Computed values

With optB88-vdW, we obtain for a neutral Co vacancy (site 1 of 2) in IrCo6Ni [P-6m2, hexagonal] (24 atoms/cell) a density of electronic states g(E) within roughly 0.4 eV on either side of the Fermi level of 1.234 states/eV per atom, a spin polarization near the Fermi level of -33.19 %, a total magnetization of the cell of 30.37 Bohr magnetons and a largest atomic spin magnetic moment of 1.702 Bohr magnetons. Calculations on BeOsSi [I4mm, tetragonal] with HSE06 yield a calculated largest energy gap near the Fermi level of 1.216 eV and a calculated highest occupied to lowest unoccupied eigenvalue gap of 1.216 eV. With r²SCAN+D4, we obtain for a neutral Al-on-B antisite (next to 3 N) in Al3B3N5P [Cm] (36-atom cell, from the pure elements) (remark: doubtful: it includes the strain energy of another functional's geometry) a ΔE_f of -2.46 eV. With PBEsol, we obtain for the (010) surface of YAsSe [Pnma] (3.9 Å film) an IP of 5.10 eV. Calculations on a substitutional Nb impurity at the Ge site in rhombohedral germanium monotelluride (1 out of 27) with r²SCAN yield a ΔE_sub of 0.34 eV. With PBEsol, we obtain for the (010) facet of Be2ZnSe3 [Cc, monoclinic] (5.6 Å slab) a CBM depth below vacuum of 3.99 eV. Calculations on UPd2Ge2 [I4/mmm, tetragonal] with PBEsol (remark: not the ground state) yield a density of electronic states g(E) within roughly 0.2 eV on either side of the Fermi level of 1.773 states/eV per atom, a spin polarization near the Fermi level of 57.70 % and a largest atomic spin magnetic moment of 2.014 Bohr magnetons. Experiment gives it an ordered moment of 2 μB (ThCr2Si2 type, for U). With r²SCAN, we obtain for a substitutional Ga impurity at the Si site in Cu2FeSiSe4 [Fmm2, orthorhombic] (1 out of 4) a calculated largest energy gap near the Fermi level of 0.572 eV and a calculated highest occupied to lowest unoccupied eigenvalue gap of 0.000 eV. Calculations on a substitutional Sn impurity at the Fe site in Heusler Co2FeSi (25% Sn doping) with LDA yield a density of electronic states g(E) within roughly 0.4 eV on either side of the Fermi level of 1.074 states/eV per atom, a spin polarization near the Fermi level of -51.13 %, a total magnetization of the cell of 14.26 Bohr magnetons and a largest atomic spin magnetic moment of 2.491 Bohr magnetons. With MACE-MPA-0 (machine-learned potential), we obtain for neutral Fe on the Hf site (next to 7 Co and 1 Fe) in Hf3FeCo2 [P-3m1, trigonal] (36-atom supercell, referenced to the pure elements) a ΔE_f of 1.27 eV. With r²SCAN, we obtain for Na substituting for K in KAgCl3 [C2/c] (1 in 6) a unit-cell edge length a of 15.54 angstrom, a cell length b of 4.289 angstrom, a lattice constant c of 9.769 angstrom, an average distance from the dopant site to its 8 nearest neighbors of 3.167 angstrom and a ΔV_atom/V_atom of -0.855 %. Calculations on the (100) facet of CaCuP2 [Cmcm, orthorhombic] (10.2 Å slab) with TM yield a density of electronic states g(E) within roughly 0.2 eV on either side of the Fermi level of 0.368 states/eV per atom.